Simulation summary

When ordered Zr$_{0.25}$Hf$_{0.75}$S$_{0.25}$Se$_{1.75}$ in Cm is calculated with rev-vdW-DF2, the formation enthalpy is -1.40 eV atom⁻¹.
When WPt$_5$Pd$_2$ in Fmmm is calculated with MACE-MPA-0 (machine-learned potential), the formation enthalpy is -0.19 eV atom⁻¹.
We ran HSE on VW in Cmmm and found that its formation enthalpy is -0.08 eV atom⁻¹.
We ran r²SCAN on Sc$_2$FeZn$_4$Ge$_2$ in I4/mmm (spins ferromagnetic) and found that its formation enthalpy is -0.36 eV atom⁻¹.
We ran r²SCAN on YScTl$_2$Se$_4$ in P$\bar{1}$ (P-1 order) and found that its formation enthalpy is -1.54 eV atom⁻¹.
We ran PET-MAD-S 1.6 (machine-learned potential) on MoCu$_8$ in I4/mmm and found that its formation enthalpy is 0.18 eV atom⁻¹.
We ran LDA on TlGaTe$_2$ in Ama2 (remark: doubtful: it includes the strain energy of another functional's geometry) and found that its formation enthalpy is -0.11 eV atom⁻¹.
We ran GGA-PBEsol on MgNbOsAl in F$\bar{4}$3m and found that its formation enthalpy is -0.30 eV atom⁻¹.
When IrCuS$_4$ in Cmmm is calculated with LDA, the formation enthalpy is -0.15 eV atom⁻¹.
When As$_4$SeS$_2$ in R$\bar{3}$m is calculated with MACE-MPA-0 (machine-learned potential) (remark: doubtful: it includes the strain energy of another functional's geometry), the formation enthalpy is -0.03 eV atom⁻¹.
We ran r²SCAN+rVV10 on ZrNiAgSi$_2$ in I$\bar{4}$m2 and found that its formation enthalpy is -0.45 eV atom⁻¹.
We ran r²SCAN on Ca$_4$NiAu$_3$ in Pmm2 (remark: doubtful: it includes the strain energy of another functional's geometry) and found that its formation enthalpy is -0.64 eV atom⁻¹.
We ran r²SCAN+D3(BJ) on ordered AlTe$_{0.5}$Se$_{0.5}$ in P$\bar{3}$m1 and found that its formation enthalpy is -0.59 eV atom⁻¹.
We ran SCAN on HfBi$_2$Sb in Cmc2$_1$ (remark: doubtful: it includes the strain energy of another functional's geometry) and found that its formation enthalpy is -0.13 eV atom⁻¹.
We ran OFR2 on NbCo$_2$NiSi$_5$ in P3m1 (remark: doubtful: it includes the strain energy of another functional's geometry) and found that its formation enthalpy is -0.47 eV atom⁻¹.
We ran GGA-PBEsol on K$_3$RbMgP$_2$ in R3m and found that its formation enthalpy is -0.32 eV atom⁻¹.
We ran r²SCAN on Ti$_2$Cr$_2$C$_3$N in R$\bar{3}$m and found that its formation enthalpy is -0.65 eV atom⁻¹.
We ran HSE on SrMn$_2$Te$_3$ in P$\bar{3}$m1 (remark: not the ground state) and found that its formation enthalpy is -1.04 eV atom⁻¹.
When InBN2 in R3m is calculated with PET-OMAD-S (machine-learned potential), the formation enthalpy is 0.04 eV atom⁻¹.
We ran LAK on BaAl2Zr2O8 in P-3 and found that its formation enthalpy is -3.44 eV atom⁻¹.
When B$_2$AsN in R3m is calculated with HSE, the formation enthalpy is 0.05 eV atom⁻¹.
When ordered Hg$_{0.5}$Zn$_{0.5}$S$_{0.5}$Se$_{0.5}$ in R3m is calculated with r²SCAN, the formation enthalpy is -0.51 eV atom⁻¹.
When RuCo$_2$CuNiAl$_5$ in Amm2 is calculated with SOGGA (remark: doubtful: it includes the strain energy of another functional's geometry), the formation enthalpy is -0.56 eV atom⁻¹.
When La4AsSe2S in Fmmm is calculated with vdW-DF2 (remark: doubtful: it includes the strain energy of another functional's geometry), the formation enthalpy is -1.96 eV atom⁻¹.
When Ta$_4$As$_5$ in I4/m is calculated with GGA-PBEsol, the formation enthalpy is -0.27 eV atom⁻¹.
When Cs2Li4WO6 in P-3m1 is calculated with r²SCAN, the formation enthalpy is -2.04 eV atom⁻¹.
We ran r²SCAN on V5B6 in Cmmm and found that its formation enthalpy is -0.89 eV atom⁻¹.
We ran GGA-PBEsol on Mn2CuAl5 in Amm2 and found that its formation enthalpy is -0.17 eV atom⁻¹.
We ran GGA-PBEsol on Co$_3$Ni in P6$_3$/mmc and found that its formation enthalpy is -0.02 eV atom⁻¹.
We ran r²SCAN on CsHgAs3O6 in R3 and found that its formation enthalpy is -1.24 eV atom⁻¹.
We ran WC on MgCo$_2$Si in Fm$\bar{3}$m (remark: doubtful: it includes the strain energy of another functional's geometry) and found that its formation enthalpy is -0.34 eV atom⁻¹.
We ran r²SCAN on Ge$_2$Si$_3$C$_7$ in Amm2 (remark: doubtful: it includes the strain energy of another functional's geometry) and found that its formation enthalpy is 0.95 eV atom⁻¹.